{"formula": "Sn at the Σ5 CSL twist boundary on the (001) plane of fcc Ir", "case": "substitutional (Ir replaced), solute loading 2.71 atoms per nm²", "xc": "PBEsol + spin-orbit coupling + Landauer transport", "remark": "the same calculation in r2SCAN missed its lab check on pure metals' clean boundaries; may not be converged", "impurity-induced excess boundary resistance (resistance × area) [fΩ m²]": 0.275, "ASR (area-specific resistance) [fΩ m²]": 0.887, "mean electron reflection probability [%]": 63.0, "Landauer conductance per unit cross-sectional area [×10¹⁵ S/m²]": 0.7108}
{"formula": "Ti at the Σ = 9 (221)[1-10] symmetric tilt grain boundary in bcc W", "case": "substitutional (W replaced), solute loading 1.11 atoms per nm²", "xc": "PBEsol + spin-orbit coupling + Landauer transport", "remark": "the same calculation in r2SCAN missed its lab check on pure metals' clean boundaries; may not be converged", "impurity-induced excess boundary resistance (resistance × area) [fΩ m²]": 0.050, "ASR (area-specific resistance) [fΩ m²]": 1.99, "mean electron reflection probability [%]": 60.9, "Landauer conductance per unit cross-sectional area [×10¹⁵ S/m²]": 0.3051}